With DFT (LDA), we obtain for monoclinic (P21/c) HfO2 with La on 6.25% of the cation sites and P on 6.25% of the cation sites (stress-free, one quasi-random Hf28La2P2O64 cell) (remark: not checked against measurements; the polar phase is strongly distorted) an energy relative to the polar Pca21 phase of -37.4 meV per formula unit.
Calculations on hydrogen interstitial (H_i) in amorphous Sn-Zn oxide with Sn:Zn = 1:1 (155-atom sample no. 1, Fermi level at the conduction band minimum, against ½H2) with DFT-r2SCAN (remark: a learned potential made the glass; not checked against measurements) yield a formation energy at the most stable site (charge +1) of -1.48 eV and a formation energy at the most stable site (charge -1, counting only the hydride at -1) of 0.99 eV.
Calculations on gaseous AsMe2(tBu) (name: (tert-butyl)dimethylarsine) with binary-encounter-Bethe (BEB) theory on G0W0 levels//ωB97X-D3(BJ) (remark: not checked against measurements) yield a total electron-impact ionization cross section at 70 eV of 22.9 Å², a total electron-impact ionization cross section at 100 eV of 21.9 Å², a total electron-impact ionization cross section at 200 eV of 16.9 Å², a total electron-impact ionization cross section at 500 eV of 9.65 Å² and a total electron-impact ionization cross section at 1000 eV of 5.79 Å².
With harmonic transition-state theory on r2SCAN+rVV10//rev-vdW-DF2, we obtain for the reaction Mo((CH3)3CN)2Cl2* → Mo(CH3C(CH2)(CH3)N)((CH3)3CN)Cl2* + H* on Mo(110) precovered with 14.3 Zn per nm² (1.75 nm² cell) (remark: the same calculation in rev-vdW-DF2 missed its lab check on clean surfaces' barriers; an adsorbed state may be short-lived; may be too fast, as any rise to the separated fragments isn't counted) a log10 of the forward rate constant in s⁻¹ (200 °C) of -4.3, a log10 of the forward rate constant in s⁻¹ (300 °C) of -1.4 and a log10 of the forward rate constant in s⁻¹ (400 °C) of 0.7.
With transition-state theory on r2SCAN+rVV10, we obtain for the reaction O-SiH2(NHtBu)* + H2O2 → O-SiH(NHtBu)(OH)* + H2O (oxidant's insertion; following O-H* + SiH2(NHtBu)2 → O-SiH2(NHtBu)* + tBuNH2; the grafted Si is bonded to one O of the surface) on hydroxylated α-cristobalite SiO2(101) (single silanols, 4.9 OH/nm²) (1.63 nm² cell) (remark: not checked against measurements) a log10 of the rate constant of crossing the barrier in s⁻¹ (from the adsorbed state, 300 °C) of 2.6 and a log10 of the rate constant of crossing the barrier in s⁻¹ (from the adsorbed state, 400 °C) of 4.0.
Calculations on the reaction Ru(dmpd)2* → Ru(dmpd)* + dmpd* on Ru(10-15) precovered with 5.9 CO per nm² (1.69 nm² cell, dmpd: 2,4-dimethylpentadienyl) with optB88-vdW//rev-vdW-DF2 (remark: the same calculation in rev-vdW-DF2 missed its lab check on clean surfaces' barriers; a lower path may have been missed; any barrier to entering the layer is left out; DFT didn't follow the whole path) yield an energy of the transition state relative to the gas-phase reactant of -3.33 eV.
Calculations on Lu on Hf's site next to Lu on Hf's site in monoclinic HfO2 (P21/c) (net spin 1 μB at charge +1 and 0 μB at charge 0) with DFT-HSE06 (remark: from an extrapolated curve; such values missed their lab check) yield a relaxation energy (charge +1, from the geometry of charge 0) of 0.95 eV and a Huang Rhys factor (charge +1, from the geometry of charge 0) of 31.
Calculations on an N vacancy near the interface of Si3N4 on the polar faces of Al0.25Ga0.75N (5.0 Å into the amorphous Si3N4 from interface 1, the metal face, (0001), of Al0.25Ga0.75N against Si3N4, at a site bonded to 3 Si) with DFT-HSE06 (remark: one site in one model; includes a wider rearrangement of the stack; this method missed its lab check) yield a vertical level above valence band of Al0.25Ga0.75N (charge +1 to 0) of 3.91 eV, a relaxation energy after the vertical transition (charge +1 to 0) of 1.29 eV, a vertical level above valence band of Al0.25Ga0.75N (charge 0 to +1) of 1.55 eV, a relaxation energy after the vertical transition (charge 0 to +1) of 1.07 eV and a mass-weighted displacement ΔQ between the charge states (+1/0) of 3.0 amu^½ Å.